Computed values

[DFT-LDA] Ge2Si2Ti3Zr [Pmm2], P = 16 GPa: mean density of states in a window of roughly ±0.2 eV centred on EF = 0.533 states/eV per atom
[SCAN] SrBaRhO4 [I4mm] (remark: doubtful): net magnetization = 0.0 Bohr magnetons per atom
[PET-OMAD-S (machine-learned potential)] Al7As6Sb [I-4m2]: lowest optical-branch frequency at the BZ center (negative for an imaginary mode) = 49.06 cm^-1
[DFT (PBEsol)] rhombohedral O8P2Pb3: D_calc = 7.768 g/cc, mean NN distance = 1.755 Å, unit cell dimension a = 5.458 Å, unit-cell edge length c = 20.17 Å, average distance from the Pb site to the atoms in its nearest-neighbour shell = 2.717 Å [measured: O8P2Pb3 (low-temperature monoclinic, C2/c): density 7.38 g/cm³ (single crystal, directly measured density)]